Simulation summary

orthorhombic Rb2S3 in Cmc21 by r2SCAN, of the electrons alone, at long wavelengths → birefringence Δn 0.309, index of refraction (n) 1.913